Within MACE-MPA-0 (machine-learned potential), SnSi9 (space group I-4m2) is found to have an E<sub>form</sub> of 0.06 eV atom⁻¹.
Within AM05, GePb<sub>2</sub>O<sub>6</sub> (space group C2, #5) (remark: doubtful: it includes the strain energy of another functional's geometry) is found to have an E<sub>form</sub> of -1.01 eV atom⁻¹.